{"compound": "HoGa3", "space_group": "Pm-3m, no. 221", "system": "(211) surface", "method": "r2SCAN", "work function [eV]": 3.9}
{"compound": "Ag10Hg3In3", "space_group": "P-3m1, no. 164", "method": "r2SCAN", "bulk modulus [GPa]": 78}
{"compound": "Ag2PO3F (silver fluorophosphate)", "space_group": "C2/c, no. 15", "method": "r2SCAN", "density [g/cm³]": 5.54, "energy above competing phases [meV/atom]": 4, "cohesive energy [eV/atom]": 4.23}
{"compound": "Cu2HgO4", "space_group": "P-1, no. 2", "method": "r2SCAN", "formation energy [eV/atom]": -0.5}
{"compound": "PrPtSi", "space_group": "I4_1md, no. 109", "method": "r2SCAN", "remark": "4f levels left out", "theoretical band gap [eV]": 0.0}
{"compound": "CsTa3Mo6Si18N36", "space_group": "P-6m2, no. 187", "method": "r2SCAN", "volume [Å³/atom]": 13}
{"compound": "TaO (tantalum(II) oxide)", "space_group": "Pm-3m, no. 221", "method": "PBEsol", "shear modulus [GPa]": 180, "Young's modulus [GPa]": 447}
{"compound": "Th6PtCd2", "space_group": "P-62m, no. 189", "method": "r2SCAN", "bulk modulus [GPa]": 67}
{"compound": "CuGe", "space_group": "P2_13, no. 198", "system": "(111) surface", "method": "r2SCAN", "remark": "perhaps lowered by a distortion", "surface energy [J/m2]": 0.2}
{"compound": "ordered Ta0.8Nb0.2C", "space_group": "P-3m1, no. 164", "method": "r2SCAN", "density [g/cm³]": 13.08, "energy above competing phases [meV/atom]": 3, "cohesive energy [eV/atom]": 8.32, "states at Fermi level [per eV per atom]": 0.24}
{"compound": "Li47MoO24", "space_group": "Pm, no. 6", "method": "HSE06", "theoretical band gap [eV]": 2.7}
{"compound": "NaCd2GaTe4", "space_group": "Pmn2_1, no. 31", "method": "r2SCAN", "formation energy [eV/atom]": -0.6}
{"compound": "Al7O9", "space_group": "C2/m", "method": "r2SCAN", "mean surface energy of the equilibrium shape [J/m²]": 0.32, "share of the equilibrium shape on its main form of face [%]": 85, "elongation of the equilibrium shape": 1.1}
{"compound": "In3SbSe3", "space_group": "Pnma", "system": "(301) surface", "method": "r2SCAN+rVV10", "surface energy [J/m2]": 0.6}
{"compound": "Ni3Pt13Cu2", "space_group": "P-31m, no. 162", "method": "r2SCAN", "shear modulus [GPa]": 87, "Young's modulus [GPa]": 233}
{"compound": "Ti2Os3Si", "space_group": "Immm, no. 71", "method": "r2SCAN", "energy above competing phases [meV/atom]": 23, "states at Fermi level [per eV per atom]": 0.07}
{"compound": "CrB-type tantalum monoboride", "system": "(010) surface", "method": "r2SCAN", "work function [eV]": 4.8, "experiment": "TaB (Cmcm): work function 2.89 eV"}
{"compound": "BiTa8Nb7O40", "space_group": "Cm, no. 8", "method": "r2SCANh", "formation energy [eV/atom]": -2.8}
{"compound": "Y2SiTe4", "space_group": "R-3m, no. 166", "method": "r2SCAN+D4", "density [g/cm³]": 5.25, "energy above competing phases [meV/atom]": 217}
{"compound": "ZnBeSe2", "space_group": "Pmc2_1, no. 26", "method": "HSE06", "theoretical band gap [eV]": 3.5}
{"compound": "IrTaO4", "space_group": "I4_1md, no. 109", "method": "r2SCAN", "electron self-trapping energy [eV]": 0.13, "depth of the self-trapped electron's level [eV]": 0.84}
{"compound": "MnCoSn4", "space_group": "I422", "method": "r2SCAN", "net magnetic moment [μB/atom]": 0.0}
{"compound": "Os2TiSi", "space_group": "Fm-3m", "system": "interstitial H", "method": "r2SCAN", "binding energy of one added H atom [eV]": -1.97, "volume that one added H atom takes up [Å³]": 2.7, "change of the cell's net moment with one H atom added [μB]": 0.00}
{"compound": "CsSc2S3", "space_group": "P-3m1, no. 164", "method": "PBEsol", "net magnetic moment [μB/atom]": 0.0}
{"compound": "Ti2BiO", "space_group": "Cmcm, no. 63", "method": "r2SCAN", "remark": "the magnetic order is undecided", "net magnetic moment [μB/atom]": 0.0}
{"compound": "Ag2HgGeSe2S2", "space_group": "C2, no. 5", "system": "(110) surface", "method": "r2SCAN+rVV10", "surface energy [J/m2]": 0.4}
{"compound": "CuP15", "space_group": "P21/c", "method": "HSEsol", "volume [Å³/atom]": 21}
{"compound": "KC2Sb", "space_group": "Cmcm, no. 63", "method": "r2SCAN", "density [g/cm³]": 3.46, "energy above competing phases [meV/atom]": 39, "cohesive energy [eV/atom]": 4.91, "states at Fermi level [per eV per atom]": 0.17}
{"compound": "KPtCu", "space_group": "P4/nmm, no. 129", "method": "r2SCAN+rVV10", "theoretical band gap [eV]": 0.0}
{"compound": "Y2SeS2", "space_group": "Immm, no. 71", "method": "r2SCAN+rVV10", "net magnetic moment [μB/atom]": 0.0}
{"compound": "NaAs", "space_group": "P2_1/c, no. 14", "method": "the study of doping limits (r2SCAN+rVV10, against HSE06's band edges)", "p-type doping limit above the valence-band top [eV]": -0.55, "n-type doping limit below the conduction-band bottom [eV]": -0.23}
{"compound": "rhombohedral antimony tritelluride", "method": "r2SCAN+D4", "barrier to sliding [meV/Å²]": 2.29, "barrier to sliding, at the harder gap if there are two [meV/Å²]": 2.29}